ωB97M-V//ωB97X-D3(BJ) gives the gas-phase silylation Ir(acac)(CO)2 + SiHCl3 → Ir(SiCl3)(CO)2 + Hacac (Hacac: acetylacetone (enol), acac: acetylacetonate) (remark: not checked against measurements) a 298 K enthalpy of the transition structure for elementary step 2 of 2 on the singlet PES relative to infinitely separated reactants of 74.3 kJ/mol.
DD-PBE0 on HSE06 geometries predicts that the Zn<sub>Si</sub> defect in c-silicon (charge 0, spin 1, about C3v symmetry, nucleus: Si with 4 Si at 2.35 to 2.37 Å, 3.84 Å from the atom with the most spin, mean of 6 alike) (remark: the ground state is unsure; sensitive to the k-mesh; the isotropic part lacks core polarization) has a ²⁹Si isotropic hyperfine coupling constant of -1.47 MHz and an anisotropic ²⁹Si hyperfine constant b (A∥ = a + 2b) of -2.06 MHz.
r2SCAN predicts that a Ga atom (bonded to 4 O; 3.32 Å from the defect) at an O vacancy holding two H (charge +2; as one H on metal and a hydroxyl; the missing O was bonded to 1 Ga and 2 Zn; nearest metals Ga at 1.8 Å, Zn at 2.5 Å, Zn at 2.8 Å, In at 3.1 Å and Ga at 3.7 Å) in reduced-density amorphous InGaZnO<sub>4</sub> (ρ = 4.75 g cm⁻³) (remark: not checked against measurements; a learned potential made the glass; without the cell's charged background, about 0.2 eV higher per unit of positive charge; with the core hole its sign may differ) has an initial-state Ga 1s core-level binding energy shift relative to the Ga average in the defect-free film of 0.87 eV and an initial-state ΔBE(Ga 1s) vs. the same atom without the defect of 0.21 eV.
harmonic transition-state theory on rev-vdW-DF2 predicts that the reaction MoO(PhMe)* → MoO* + PhMe* on Mo(110) (remark: this method missed its lab check on barriers; the saddle has no imaginary mode on a rigid slab) has a log10(k<sub>f</sub>/s⁻¹) at 200 °C of 3.3, a log10(k<sub>f</sub>/s⁻¹) at 300 °C of 5.0, a log10(k<sub>f</sub>/s⁻¹) at 400 °C of 6.2 and a log10(k<sub>rev</sub>/s⁻¹) at 300 °C, per site at unit coverages of 7.4.